First-principles data

formula & symmetry & theory & remark & energy of mixing from SrHfZn4Sb4 and SrHfCd4Sb4 in the P2/m structure [meV/atom] \\
\hline
Cd$_2$HfSb$_4$SrZn$_2$ & #10 & DFT-PBEsol & doubtful: the cell and its end members may not have kept one structure & 4.517 \\
SrHfZnCd3Sb4 & Pm & DFT-PBE & doubtful: it includes the strain energy of another functional's geometry & -1.221 \\